When Mg3VO4 (Cmmm) is calculated with HSE, the total magnetic moment per atom is 0.00 Bohr magnetons per atom.
When Mn2CoGa2 (I4/mmm) is calculated with r²SCAN, the total magnetic moment per atom is 1.25 Bohr magnetons per atom.
We ran r2SCAN+U on SrCrO2 (P4/mmm) and found that its total magnetic moment per atom is 0.00 Bohr magnetons per atom.
We ran r²SCAN on Ge4O7 (P21/c) and found that its total magnetic moment per atom is 0.00 Bohr magnetons per atom.
We ran r2SCAN+rVV10 on AuRhGe2S6 (P21/c) and found that its total magnetic moment per atom is 0.00 Bohr magnetons per atom.
When Mg3ScN3 (P2/m) is calculated with r²SCAN, the total magnetic moment per atom is 0.00 Bohr magnetons per atom.
When CaFeRuO4 (P21/m) is calculated with r2SCAN+U, the total magnetic moment per atom is 0.14 Bohr magnetons per atom.
When PtGaO4 (I4_1md, No. 109) is calculated with r²SCAN, the total magnetic moment per atom is 0.17 Bohr magnetons per atom.